compound; case; theory; remark; energy change on moving In from the film's middle to the site, negative if favorable [eV per In]
a free-standing (101) film of 6 cation layers cut from tetragonal (P42/nmc) Hf0.5Zr0.5O2; indexed on a 3.6 × 3.6 × 5.2 Å cell, Hf and Zr in alternate planes, bare, doped with 2 In for Hf and 1 O vacancy per 45 Å² cell, dopants in the second cation layer; PBEsol on r²SCAN+rVV10 geometries; "the same calculation in r2SCAN+rVV10 missed its lab check; the doped film is only metastable; the doped film is only metastable with the dopants in the middle; includes a rearrangement of a face with the dopants in the middle"; -0.417